Compound; Symmetry; Theory; εs; experiment
CaYAlO4; I4mm, no. 107; r2SCAN; 24; CaYAlO4 (I4/mmm): static permittivity = 18.9 (ceramic, sintered at 1450 C)
Bi2CoAlO6; R3; r2SCAN+U; 48; -
InSn2TaO8; C2/m; r2SCAN; 18; -
rhombohedral LaAlO3; R-3c, no. 167; r2SCAN; 27; static permittivity = 24 (single crystal, 300 K, at 10 GHz)